Simulation summary

cubic ordered Ge0.125Si0.875 (P-43m, No. 215) | DD-r2SCANH with spin-orbit coupling | theoretical VBM–CBM gap: 0.91 eV
rhombohedral CdInPSe (R3m, No. 160) | HSE06 hybrid DFT | theoretical VBM–CBM gap: 1.30 eV
wittichenite BiCu3S3 | DD-r2SCANH with spin-orbit coupling | theoretical VBM–CBM gap: 1.16 eV; vs experiment: optical gap = 1.45 eV (approximate value)
orthorhombic SrSmGa3O7 (Cmm2, No. 35) | HSE06 hybrid DFT (remark: 4f levels left out) | theoretical VBM–CBM gap: 4.98 eV
BaSm2O4 (Pnma) | HSE06 hybrid DFT (remark: 4f levels left out) | theoretical VBM–CBM gap: 4.62 eV
monoclinic BaAs2 (Pc, No. 7) | HSE06 hybrid DFT | theoretical VBM–CBM gap: 0.82 eV
cubic beryllium phosphorus nitride (BeP2N4) (Fd-3m, No. 227) | HSE06 hybrid DFT | theoretical VBM–CBM gap: 5.14 eV
rhombohedral Al4B6O15 (R3, No. 146) | DD-r2SCANH | theoretical VBM–CBM gap: 10.14 eV
tetragonal RbAuS2 (P4/mbm, No. 127) | HSE06 hybrid DFT | theoretical VBM–CBM gap: 2.14 eV
Sm(OH)3 (P63/m) | HSE06 hybrid DFT (remark: 4f levels left out) | theoretical VBM–CBM gap: 5.50 eV
monoclinic LaMg3Ir (P2_1/m, No. 11) | r2SCAN meta-GGA | theoretical VBM–CBM gap: 0.00 eV
Sr3Si6O9N4 (P3) | HSE06 hybrid DFT | theoretical VBM–CBM gap: 5.75 eV
tetragonal Sr3ZnON2 (P4/mmm, No. 123) | DD-r2SCANH with spin-orbit coupling | theoretical VBM–CBM gap: 2.44 eV
monoclinic NaCrF4 (P2_1/c, No. 14) | r2SCAN+U | theoretical VBM–CBM gap: 3.54 eV
PdSe (P42/m) | r2SCAN+rVV10 | theoretical VBM–CBM gap: 0.00 eV; vs experiment: band gap = 0.2 eV (B34, polycrystal, thermal gap, n-type)
orthorhombic SrZn2O3 (Immm, No. 71) | evGW0 | theoretical VBM–CBM gap: 3.65 eV